Calculated properties

## clean Al(111) surface, F atom (in F4Mo; bonded to Mo, and to Al of the surface; one of 3 alike) of reacted MoF6 (split into F4Mo (on Al) and 2 × F (on Al)), surface coverage 0.91 nm⁻²
PBEsol ΔSCF on r2SCAN+rVV10 geometries results
remark: its lab check passed, but had no case like this; other products may be lower
core-level F 1s binding energy (from the Fermi level, calibrated to one measured line): 685.17 eV

## MeSH adsorbed on bare monoclinic HfO2(-111), coverage 0.76 per nm², reacted: split into CH3S (on Hf) and H (on O), 1 S-H bond opened
HSE06-D3//r2SCAN+rVV10 results
remark: not checked against measurements; other products may be lower
reactive adsorption energy from the gas (negative if exothermic): -1.75 eV

## ZnGaInO<sub>4</sub> (P2/m, monoclinic), W-O pair (W<sub>In</sub>–O<sub>i</sub>), ordered-cation cell, In site, coordination number 6 (O), d<sub>avg</sub> = 2.19 Å, M = 1 μB (q = +2), M = 0 μB (q = +1), metastable at q = +1
r2SCAN results
remark: one charge is never the lowest (negative U); such values missed their lab check
effective phonon energy (charge +2, along the +2/+1 configuration coordinate): 20 meV
relaxation energy (charge +1, from the geometry of charge +2): 1.22 eV
Huang Rhys factor (charge +1, from the geometry of charge +2): 45
effective phonon energy (charge +1, along the +2/+1 configuration coordinate): 23 meV

## zinc-blende AlAs (F-43m), vanadium (V, which isn't a vacancy) on Al's site, in its lowest form at each charge
r2SCAN results
remark: not checked against measurements
relaxation volume (charge -1, Fermi level at the valence band top): 4.9 Å³
relaxation volume (charge -1, Fermi level at the conduction band bottom): 8.1 Å³
slope of the formation energy with tensile biaxial strain in the (001) plane (charge -1, Fermi level at the valence band top): -24 meV/%
slope of the formation energy with tensile strain under uniaxial stress along [110] (charge -1, Fermi level at the valence band top, minimum over orientations): -23 meV/%
slope of the formation energy with tensile strain under uniaxial stress along [110] (charge -1, Fermi level at the valence band top, maximum over orientations): -1 meV/%

## bare amorphous Al2O3, C atom (bonded to 3 H and C; one of 2 alike) of intact adsorbed acetylacetone (enol), coverage 0.90 per nm²
r2SCAN+rVV10 results
remark: one small patch, and a learned potential made the glass; at best metastable, as a reacted form is lower
bond length C-H: 1.09 Å
bond length C-C: 1.49 Å
height above the adsorbate-free surface's top heavy atom: 3.7 Å

## MgAl2O4 spinel (Fd-3m), Nb on Al's site
HSE06 results
emission width at 300 K (electron capture at charge +2): 0.81 eV

## a-GaZnO (Ga:Zn = 1:1), O atom (bonded to 1 Ga and 3 Zn; 2.75 Å from the defect) at interstitial H (charge -1; as H on metal; nearest metals Zn at 1.7 Å, Zn at 1.7 Å, Ga at 2.6 Å, Ga at 3.0 Å and Zn at 3.4 Å)
r2SCAN results
remark: such values missed their lab check; a learned potential made the glass; the structure isn't a minimum in HSE06; usually not the lowest form at this charge
quadrupole coupling C_Q of ¹⁷O: -1.57 MHz
field-gradient asymmetry η: 0.74

## P atom dissolved interstitially in amorphous Ru<sub>46</sub>W<sub>28</sub>N<sub>26</sub>, largest interstitial voids as initial sites, relaxed, arithmetic mean over sites
r2SCAN results
remark: not checked against measurements; a learned potential made the glass; the glass settled further at some sites
solution energy (against bulk P): -0.80 eV

## one HF molecule on suspended monolayer h-BN containing a four-atom pore of one N and its three neighbours, edged by 6 atoms each terminated with one H
HSE06-D3(BJ) on r2SCAN+rVV10 geometries results
remark: r2SCAN+rVV10 missed its lab check on the few such cases measured
adsorption energy (in its physisorption well, negative if bound): -0.300 eV

## the reaction Rh(CH2CHCH2)3* → Rh(CH2CHCH2)2(CH2CHCH)* + H* on Rh(111) precovered with 7.6 CO per nm², 1.57 nm² cell
r2SCAN+rVV10//rev-vdW-DF2 results
remark: the same calculation in rev-vdW-DF2 missed its lab check on clean surfaces' barriers; an adsorbed state may be short-lived; the slab's lower magnetic state isn't used
activation barrier from the adsorbed reactant: 0.50 eV

## In atom dissolved interstitially in amorphous TiO<sub>2</sub>, E<sub>F</sub> = E<sub>CBM</sub> − E<sub>g</sub>/2
DD-PBE0 on r2SCAN geometries results
remark: not checked against measurements; a learned potential made the glass
most stable charge state: 3 e

## bare Co(0001) surface, ordered monolayer of the thiol C6H5F9S (R-SH → RS* + ½ H2, R = 1H,1H,2H,2H-perfluorohexyl), surface density 3.17 molecules per nm², 1 in each cell
optB88-vdW on rev-vdW-DF2 geometries results
remark: not checked against measurements
reaction energy per molecule (from the uncoated surface and the gas, negative if favourable): -2.28 eV